Calculated properties

| compound | space group | method | result |
|---|---|---|---|
| NiV2S4 | C2/m | r2SCAN + spin-orbit coupling | magnetocrystalline anisotropy K 0.16 MJ/m³; MCA energy 0.036 meV per magnetic atom; μ₀H_a 1.9 T; magnetic hardness parameter κ 2.14; theoretical limit of the magnetic energy product (BH)_max 9 kJ/m³ |
| BaO$_{6}$RuV | P312, no. 149 | r2SCAN + spin-orbit coupling | magnetocrystalline anisotropy K 0.19 MJ/m³; MCA energy 0.16 meV per magnetic atom |
| FeMn$_{6}$Ru | Cmmm, no. 65 | r2SCAN + spin-orbit coupling | magnetocrystalline anisotropy K 0.53 MJ/m³; MCA energy 0.052 meV per magnetic atom; μ₀H_a 1.3 T; magnetic hardness parameter κ 0.80; theoretical limit of the magnetic energy product (BH)_max 210 kJ/m³ |
| vistepite (B$_{2}$H$_{2}$Mn$_{4}$O$_{18}$Si$_{4}$Sn) | - | r2SCAN + spin-orbit coupling | magnetocrystalline anisotropy K 0.030 MJ/m³; MCA energy 0.016 meV per magnetic atom |
| Ni$_{3}$Pt | P6$_{3}$/mmc, no. 194 | r2SCAN + spin-orbit coupling | magnetocrystalline anisotropy K 4.66 MJ/m³; MCA energy 0.46 meV per magnetic atom; μ₀H_a 17 T; magnetic hardness parameter κ 3.43; theoretical limit of the magnetic energy product (BH)_max 99 kJ/m³ |
| FePd$_{2}$ | P$\bar{3}$m1, no. 164 | r2SCAN + spin-orbit coupling | magnetocrystalline anisotropy K 0.19 MJ/m³; MCA energy 0.050 meV per magnetic atom; μ₀H_a 0.45 T; magnetic hardness parameter κ 0.46; theoretical limit of the magnetic energy product (BH)_max 215 kJ/m³ |
| FeRb$_{2}$Se$_{3}$ | Cmcm, no. 63 | r2SCAN + spin-orbit coupling | magnetocrystalline anisotropy K 0.067 MJ/m³; MCA energy 0.075 meV per magnetic atom |
| Al$_{2}$CuMnRh$_{4}$ | P4/mmm, no. 123 | r2SCAN + spin-orbit coupling | magnetocrystalline anisotropy K 0.16 MJ/m³; MCA energy 0.11 meV per magnetic atom |
| Ni$_{6}$VZn | P4/mmm, no. 123 | r2SCAN + spin-orbit coupling | magnetocrystalline anisotropy K 0.037 MJ/m³; MCA energy 0.0034 meV per magnetic atom |
| Mn4InSnC2 | P-6m2 | r2SCAN + spin-orbit coupling | magnetocrystalline anisotropy K 0.56 MJ/m³; MCA energy 0.093 meV per magnetic atom |
| Co$_{6}$MnTi$_{5}$ | Cmmm, no. 65 | r2SCAN + spin-orbit coupling | magnetocrystalline anisotropy K 0.011 MJ/m³; MCA energy 0.0016 meV per magnetic atom; μ₀H_a 0.044 T; magnetic hardness parameter κ 0.18; theoretical limit of the magnetic energy product (BH)_max 21 kJ/m³ |
| Cr$_{4}$Mn | I4/m, no. 87 | r2SCAN + spin-orbit coupling | magnetocrystalline anisotropy K -0.0005 MJ/m³; MCA energy 0.00 meV per magnetic atom |
| FeLaSi | P4/nmm, no. 129 | r2SCAN + spin-orbit coupling | magnetocrystalline anisotropy K 0.16 MJ/m³; MCA energy 0.061 meV per magnetic atom |
| Fe$_{2}$Rh$_{3}$V | Cmmm, no. 65 | r2SCAN + spin-orbit coupling | magnetocrystalline anisotropy K 0.062 MJ/m³; MCA energy 0.010 meV per magnetic atom |
| CoNiSnTi | F$\bar{4}$3m, no. 216 | r2SCAN + spin-orbit coupling | magnetocrystalline anisotropy K -0.068 MJ/m³; MCA energy -0.024 meV per magnetic atom |
| F$_{5}$MgV | P2$_{1}$/c, no. 14 | r2SCAN + spin-orbit coupling | magnetocrystalline anisotropy K 0.026 MJ/m³; MCA energy 0.014 meV per magnetic atom |